crystal; space group; functional; result
Y4GaSe2S; P2/m; DFT-r2SCAN; "44 component of the elastic stiffness tensor in Voigt notation 63.3 GPa; 55 component of the elastic stiffness tensor in Voigt notation 62.7 GPa; 66 component of the elastic stiffness tensor in Voigt notation 49.5 GPa; 15 component of the elastic stiffness tensor in Voigt notation -17.9 GPa; 25 component of the elastic stiffness tensor in Voigt notation 21.9 GPa; 35 component of the elastic stiffness tensor in Voigt notation 1.7 GPa"
CaLaMnNbO6; Pc; r2SCAN+U; "conduction-band density-of-states effective mass 4.1 m0; electron effective density of states (Nc) at room temperature 2.1e+20 cm⁻³; energy of the next same-spin conduction band above the lowest conduction band 0.03 eV; hole mass 5.9 m0; hole density-of-states effective mass 11 m0; effective DOS Nv (T = 300 K) 8.6e+20 cm⁻³"